Calculated properties

When rock-salt MgO with 2 Be for Mg in 16 formula units (lowest arrangement found, stress-free, space group Cc, pseudocubic axes a ≤ b ≤ c) is calculated with DFT-PBEsol (remark: not checked against measurements), the unit-cell dimension a is 4.174 Å, the b-axis lattice constant is 4.186 Å, the lattice parameter c is 4.214 Å, the volume per formula unit is 18.41 Å^3 and the maximum deviation of the cell angles from 90° is 0.5 °.
When an N atom (in a molecule with no bond to the surface; bonded to 2 H and N; accepting an H bond from O; one of 2 alike) of intact adsorbed N2H4 on α-cristobalite SiO2 (101) with silanol number αOH = 4.9 nm⁻² (single silanols) (coverage 0.61 per nm²) is calculated with r2SCAN ΔSCF on r2SCAN+rVV10 geometries (remark: its lab check passed, but had no case like this), the N 1s core-electron binding energy (CEBE) from the adsorbate-free substrate's vacuum level on a scale anchored to one measured line is 406.74 eV.